First-principles data

With LAK, we obtain for GaNi6Mn (P4/mmm) (-1.6% [001] uniaxial strain) (remark: doubtful) an atomic volume of 11.7 Å3/atom.
With DFT (PBEsol), we obtain for Mo2Ru2Si3Ge (P4mm) an atomic volume of 13.3 Å3/atom.
Calculations on lead orthogermanate (Pb2GeO4) (I4/mmm) with DD-RSH-CAM yield a strong-absorption onset (α = 10 μm⁻¹) of 3.845 eV, a reflectance at 589 nm of 17.88 %, a real part of the complex refractive index at 589 nm of 2.465, an imaginary part of the refractive index at 589 nm of 0.000, a real part of the complex refractive index at 193 nm of 2.544 and an imaginary part of the refractive index at 193 nm of 1.185.
Calculations on RuNiZr2 (Pmc2_1) with DFT (PBEsol) yield a D(E) averaged from about 0.2 eV below to about 0.2 eV above E_F of 0.577 states/eV per atom.
Calculations on ZnHgSeTe (C2) (P1 ordered phase, 67% dissimilar pairs) with MACE-MPA-0+D3(BJ) (machine-learned potential) yield an atomic volume of 28.8 Å3/atom.
With r2SCAN meta-GGA, we obtain for CuCo (Pmma) (at 20 GPa) an atomic volume of 10.3 Å3/atom.
Calculations on silicon(IV) selenide (SiSe2) (P-3m1) (+0.75% (0001) biaxial strain) with HSE06+D3 yield a calculated E_gap of 1.17 eV. Experimentally, unstrained SiSe2 (phase not stated) has a band gap of 2.4 eV.
With DFT (PBEsol), we obtain for Ru4Ir5 (I4/mmm) an atomic volume of 13.7 Å3/atom.
With SevenNet-l3i5 (machine-learned potential), we obtain for Co10TiNb (R-3) a lowest ω_opt(Γ) (< 0 if imaginary) of 62.98 cm-1.
Calculations on AlGaIn2N4 (Amm2) (-1% [100] uniaxial strain) with WC yield a calculated direct band gap of 0.604 eV.
Calculations on RuP4 (C2221) with TASK yield a directional harmonic mean hole mass ⟨1/m_h*⟩⁻¹ of 0.348 m_e.
Calculations on Ga5NPAs3 (Cm) (at 2 GPa) with GFN1-xTB (tight binding) yield an atomic volume of 20.4 Å3/atom.
With r2SCAN meta-GGA, we obtain for Ca7As3O2 (I4/mmm) a D(E) averaged from about 0.4 eV below to about 0.4 eV above E_F of 0.427 states/eV per atom, a G_H of 37.09 GPa, a Hill-averaged Young's modulus of 92.60 GPa, a c11 of 114.6 GPa, a c12 of 35.92 GPa and a c13 of 39.54 GPa.
Calculations on cobalt phosphosulphide (CoPS) (Pmn2_1) with HSE06 hybrid DFT yield a ρ_calc of 5.085 g/cm3, a ⟨d_NN⟩ of 2.169 angstrom, a lattice parameter a of 3.363 angstrom, a lattice parameter b of 4.412 angstrom, a unit-cell parameter c of 5.369 angstrom and a shortest Co–X distance (X any atom) of 2.220 angstrom. Measurements on CoPS (pyrite-type derivative) find a density of 5.08 g/cm³ (298 K, tetragonal, X-ray density).
With MS-B86bl, we obtain for Al4CuMn3 (Pmmm) (+2.4% (001) biaxial strain) a D(E) averaged from about 0.2 eV below to about 0.2 eV above E_F of 0.571 states/eV per atom, an electron spin polarization in an energy window around E_F of -49.16 % and a largest atomic spin magnetic moment of 2.775 Bohr magnetons.
With WC, we obtain for In2TiF6 (P-3m1) a formation energy from the elements of -2.76 eV per atom.
Calculations on MoNb7 (P4/mmm) (-1.5% (110) biaxial strain) with HSE06 hybrid DFT yield a D(E) averaged from about 0.2 eV below to about 0.2 eV above E_F of 0.988 states/eV per atom, a strain energy of 2.705 meV atom⁻¹ and an average in-plane stress (tensile positive) of -1.291 GPa.
With r2SCAN meta-GGA, we obtain for CdHg3Zn3Te7 (R3m) a strong-absorption onset (α = 10 μm⁻¹) of 1.902 eV, a reflectance at 589 nm of 34.12 %, a real part of the complex refractive index at 589 nm of 3.639, an imaginary part of the refractive index at 589 nm of 0.758, a real part of the complex refractive index at 193 nm of 1.646 and an imaginary part of the refractive index at 193 nm of 2.240.
With rVV10, we obtain for MnGeSe4 (C2/m) (FM ordering) a magnetic moment per atom of 0.42 Bohr magnetons per atom.
Calculations on RhIrRu4Si2 (P-4m2) with vdW-DF2 yield a D(E) averaged from about 0.2 eV below to about 0.2 eV above E_F of 1.097 states/eV per atom.
Calculations on ZrNiSi3 (Cmmm) with optB86b-vdW yield a D(E) averaged from about 0.2 eV below to about 0.2 eV above E_F of 0.211 states/eV per atom.
Calculations on PdVTa (P4mm) (at 4.5 GPa) with SG4 yield a D(E) averaged from about 0.2 eV below to about 0.2 eV above E_F of 0.891 states/eV per atom.
Calculations on Al5N2As2Sb (Cm) with r2SCAN meta-GGA yield a D(E) averaged from about 0.2 eV below to about 0.2 eV above E_F of 0.108 states/eV per atom.
With DFT-LDA, we obtain for eitelite MgNa2C2O6 (remark: doubtful: it includes the strain energy of another functional's geometry) a formation energy from the elements of -2.15 eV per atom.